DFT results

rVV10 gives a substitutional Te impurity at the Se site (Te_Se) (site 3 of 4) in triclinic AuPSe4 (P-1) (1 in 24) a calculated largest spacing between adjacent energy levels near the Fermi level of 0.588 eV and a calculated energy gap between occupied and unoccupied states of 0.588 eV.